First-principles data

B1 AlN, +0.8% [111] uniaxial strain; r²SCAN; total energy per atom referenced to zero strain: 1.123 meV per atom; uniaxial stress (+ tensile, − compressive): 5.723 GPa
Ge₃Si₆C (Cm, #8), +3% [001] uniaxial strain; MACE-MPA-0 (machine-learned potential); total energy per atom referenced to zero strain: 7.201 meV per atom; uniaxial stress (+ tensile, − compressive): 3.995 GPa
Ga₄B₂As₃Sb₃ (P3m1, #156), ε_biax = +0.5% in the (0001) plane; B1WC; total energy per atom referenced to zero strain: 0.434 meV per atom; mean in-plane stress σ_∥ (positive = tensile): 0.750 GPa
ordered In₀.₈Al₀.₂P₀.₂As₀.₈ (R3m, #160), -3% [112̄0] uniaxial strain; r2SCAN+rVV10; total energy per atom referenced to zero strain: 6.782 meV per atom; uniaxial stress (+ tensile, − compressive): -2.768 GPa
AlBN₂ (Pmn2₁, #31), ε_biax = -0.5% in the (001) plane; r²SCAN; total energy per atom referenced to zero strain: 0.891 meV per atom; mean in-plane stress σ_∥ (positive = tensile): -3.163 GPa
ordered InP₀.₈Sb₀.₂ (Imm2, #44), ε_biax = -1.2% in the (100) plane; r2SCAN+D3(BJ)-ATM+SOC; total energy per atom referenced to zero strain: 3.103 meV per atom; mean in-plane stress σ_∥ (positive = tensile): -1.537 GPa
CsCl-type FeV, ε_biax = -3% in the (001) plane; PET-OMat-S (machine-learned potential); total energy per atom referenced to zero strain: 10.35 meV per atom; mean in-plane stress σ_∥ (positive = tensile): -4.724 GPa
L12-ordered Au₃Cu, -4.5% [111] uniaxial strain; PET-OMAD-S (machine-learned potential); total energy per atom referenced to zero strain: 12.20 meV per atom; uniaxial stress (+ tensile, − compressive): -5.579 GPa
MgAl₂O₄ spinel (Fd3̄m, #227), -1.2% [111] uniaxial strain; MACE-MPA-0 (machine-learned potential); total energy per atom referenced to zero strain: 1.479 meV per atom; uniaxial stress (+ tensile, − compressive): -4.072 GPa
Na₂BeGeSe₃S (P1, #1), ε_biax = +1.5% in the (001) plane; PET-OMat-S (machine-learned potential); total energy per atom referenced to zero strain: 2.300 meV per atom; mean in-plane stress σ_∥ (positive = tensile): 1.018 GPa
4H-SiC (P63mc), -1.5% biaxial strain in the (10-10) plane; PBEsol; total energy per atom referenced to zero strain: 8.434 meV per atom; mean in-plane stress σ_∥ (positive = tensile): -8.649 GPa
Ag2PbBr4 (C2/m), +1.5% biaxial strain in the (010) plane, other dimensions held; r²SCAN (remark: doubtful: it relaxed to a cell whose proportions differ from the given one's by over 8%); total energy per atom referenced to zero strain: 2.111 meV per atom; mean in-plane stress σ_∥ (positive = tensile): 0.675 GPa
ZrSe₅ (Cmcm, #63), -1.6% [001] uniaxial strain; r2SCAN+D3(BJ); total energy per atom referenced to zero strain: 1.565 meV per atom; uniaxial stress (+ tensile, − compressive): -1.212 GPa
Rb₂MgGeTe₄ (I4̄2m, #121), ε_biax = +0.8% in the (100) plane; PBEsol; total energy per atom referenced to zero strain: 0.558 meV per atom; mean in-plane stress σ_∥ (positive = tensile): 0.326 GPa
ordered CaS₀.₅Se₀.₅ (R3̄m, #166), +1.5% strain along [0001], no Poisson relaxation; PBEsol; total energy per atom referenced to zero strain: 1.566 meV per atom; uniaxial stress (+ tensile, − compressive): 1.437 GPa
ordered Sc₀.₂₅Ga₀.₂₅Al₀.₅N (R3m, #160), (0001)-plane biaxial strain: +2.25%, cell clamped out of plane; SOGGA; total energy per atom referenced to zero strain: 14.89 meV per atom; mean in-plane stress σ_∥ (positive = tensile): 8.942 GPa
SrMg₃SnN₄ (Cm, #8), ε_biax = +0.75% in the (001) plane; rMS-RPBEl; total energy per atom referenced to zero strain: 0.617 meV per atom; mean in-plane stress σ_∥ (positive = tensile): 1.130 GPa
tetragonal CaWO₄, ε_biax = -0.75% in the (001) plane; r²SCAN; total energy per atom referenced to zero strain: 0.868 meV per atom; mean in-plane stress σ_∥ (positive = tensile): -1.448 GPa
delta-Al₃Ni₂ (P3̄m1, #164), +1.5% shear, axes [0001] and [112̄0]; MACE-MPA-0 (machine-learned potential); total energy per atom referenced to zero strain: 0.858 meV per atom; tangential stress: 1.321 GPa
Mg2AgGaTe4 (I-42m), +4.5% uniaxial strain along [001], other dimensions held; LDA; total energy per atom referenced to zero strain: 10.58 meV per atom; uniaxial stress (+ tensile, − compressive): 2.461 GPa
AlBAs₂ (R3m, #160), ε_biax = +1% in the (0001) plane; PBEsol; total energy per atom referenced to zero strain: 1.971 meV per atom; mean in-plane stress σ_∥ (positive = tensile): 1.832 GPa
Y₃Rh₂Ag (P4/mmm, #123), ε_biax = -0.75% in the (001) plane; HSE06; total energy per atom referenced to zero strain: 1.467 meV per atom; mean in-plane stress σ_∥ (positive = tensile): -1.314 GPa
LaHfNbO₆ (P3̄1c, #163), ε_biax = +1% in the (0001) plane; r²SCAN; total energy per atom referenced to zero strain: 2.651 meV per atom; mean in-plane stress σ_∥ (positive = tensile): 2.954 GPa
BeCd₃S₂Se₂ (R3m, #160), ε_biax = -0.5% in the (101̄0) plane; PET-MAD-S 1.6 (machine-learned potential); total energy per atom referenced to zero strain: 0.303 meV per atom; mean in-plane stress σ_∥ (positive = tensile): -0.422 GPa
SrPb₂Bi (P4/mmm, #123), ε_biax = -1.6% in the (110) plane; PET-OMat-S (machine-learned potential); total energy per atom referenced to zero strain: 2.799 meV per atom; mean in-plane stress σ_∥ (positive = tensile): -0.863 GPa
ordered In₀.₂₅Ga₀.₇₅P₀.₇₅As₀.₂₅ (Amm2, #38), +0.5% [001] uniaxial strain; GFN1-xTB (tight binding); total energy per atom referenced to zero strain: 0.111 meV per atom; uniaxial stress (+ tensile, − compressive): 0.314 GPa
Hg₂ZnSeTe₂ (Imm2, #44), -3.6% [100] uniaxial strain; PET-OMAD-S (machine-learned potential); total energy per atom referenced to zero strain: 5.277 meV per atom; uniaxial stress (+ tensile, − compressive): -1.572 GPa
cristobalite-type BAsO₄, (110)-plane biaxial strain: +2.4%, cell clamped out of plane; PET-MAD-S 1.6 (machine-learned potential); total energy per atom referenced to zero strain: 6.149 meV per atom; mean in-plane stress σ_∥ (positive = tensile): 3.442 GPa
PdMn₇ (Fm3̄m, #225), ε_biax = -2% in the (001) plane; r²SCAN (remark: doubtful); total energy per atom referenced to zero strain: -1.222 meV per atom; mean in-plane stress σ_∥ (positive = tensile): 0.078 GPa
CaMgZn₂Al (I4̄m2, #119), ε_biax = -1.5% in the (001) plane; HSE06 (remark: doubtful); total energy per atom referenced to zero strain: 1.972 meV per atom
B₃PAsSb (Cm, #8), +0.8% [100] uniaxial strain; PBEsol; total energy per atom referenced to zero strain: 0.849 meV per atom; uniaxial stress (+ tensile, − compressive): 2.454 GPa
Li₂CaMgBr₄Cl₂ (P1, #1), -1% [010] uniaxial strain; PET-MAD-S 1.6+D3(BJ) (machine-learned potential); total energy per atom referenced to zero strain: 0.276 meV per atom; uniaxial stress (+ tensile, − compressive): -0.380 GPa